Ir$_5$Pt (P4/mmm, No. 123) by PET-MAD-S 1.6 (machine-learned potential) => frequency of the lowest Γ-point optical mode (negative values denote imaginary frequencies) 68.00 cm⁻¹